DFT results

crystal  system  functional  remark  electron barrier [eV]  hole barrier [eV]
NbP(103)/Cu2ZnGeSe4(101)  -  r2SCAN+rVV10 with HSE06 band edges  this method failed a lab check: a barrier's change between two metals on one substrate  0.34  0.46
CuAu3(111)/ε-GaSe(0001)  -  r2SCAN+rVV10 with HSE06 band edges  this method failed a lab check: a barrier's change between two metals on one substrate  0.59  1.19
Ru7B3(0001)/Ge2Sb2Te5(0001)  -  r2SCAN+rVV10 with HSE06 band edges  this method failed a lab check: a barrier's change between two metals on one substrate  0.15  0.19
Sb substituting for Ge at the Y3Ge5(0001)/Ge(111) interface  1.2×10¹⁴ atoms/cm²  r²SCAN  the Fermi level reaches a band edge; an idealized interface; this method failed its lab check  -0.08  0.44
MnSb(10-10)/ZnAl2S4(110)  -  r2SCAN+rVV10 with HSE06 band edges  this method failed a lab check: a barrier's change between two metals on one substrate  0.89  2.53
3C-SiC(110)–Hf2Cu interface  -  r2SCAN with HSE06 band edges  this method failed its lab check  0.41  1.81
Zr3Si2 on InP(110)  -  r2SCAN with HSE06 band edges  this method failed its lab check  0.30  1.04
AlN(0001)–ScNiGa2 interface  -  r2SCAN with HSE06 band edges  this method failed its lab check  3.20  2.41